Calculated properties

According to r²SCAN on r²SCAN+rVV10 geometries, a free-standing (110) film of 8 cation layers cut from monoclinic (P21/c) Hf0.5Zr0.5O2 (Hf and Zr in alternate planes, 2×1 cell, bare) (remark: not checked against measurements) has a surface energy (mean of both faces) of 1.57 J/m², an energy relative to the bulk monoclinic (P21/c) phase of 469.8 meV per cation, an energy of the crystal that it was cut from relative to the bulk monoclinic (P21/c) phase of 0.3 meV per cation and a magnitude of the difference between its faces' vacuum levels of 0.05 eV. At the one-shot HSE06 on r²SCAN+rVV10 orbitals and geometries level, an m-HfO2 (-101) slab in vacuum (P21/c, 8 cation layers) (with 1 HF taken up on each face per 35 Å² cell) (remark: not checked against measurements) shows a surface energy (mean of both faces, relative to the crystal and free HF at 0 K) of 0.32 J/m², an energy relative to the bulk monoclinic (P21/c) phase and free HF at 0 K of 85.7 meV per cation and an energy change from the bare film (per HF taken up, negative if favorable) of -2.503 eV. At the one-shot HSE06 on r²SCAN+rVV10 orbitals and geometries level, a freestanding (001)-oriented tetragonal ZrO2 (P42/nmc) thin film with a thickness of 12 cation layers (indexed on a 3.6 × 3.6 × 5.2 Å cell, bare) (remark: not checked against measurements) shows a surface energy (mean of both faces) of 1.27 J/m², an energy relative to the bulk monoclinic (P21/c) phase of 267.3 meV per cation and an energy of the crystal that it was cut from relative to the bulk monoclinic (P21/c) phase of 96.6 meV per cation.